DFT results

| Crystal | Symmetry | Theory | E$_{f}$ [eV per atom] |
|---|---|---|---|
| strontium molybdenum selenide (Sr$_{3}$MoSe$_{6}$) | C2/m | r2SCAN | -1.29 |